bare Au(111), surface Au atom (bonded to 9 Au, and to Si of the adsorbate; 0.1 Å above the adsorbate-free surface's top heavy atom) beside the adsorbed product of the step SiH2Cl2 → SiH2Cl* + Cl*, coverage 0.86 per nm² by r2SCAN ΔSCF on r2SCAN+rVV10 geometries (remark: its lab check passed, but had no case like this; the real surface's full reconstruction is left out; the product may have lower forms) -> Au 4f7/2 core-level binding energy relative to E$_F$ (calibrated against one experimental peak) 84.27 eV, Au 4f7/2 chemical shift referenced to the substrate's own Au 4f7/2 line 0.33 eV, initial-state contribution to the Au 4f7/2 core-level shift relative to the substrate peak 0.53 eV, Au 4f7/2 final-state shift vs. the substrate line -0.20 eV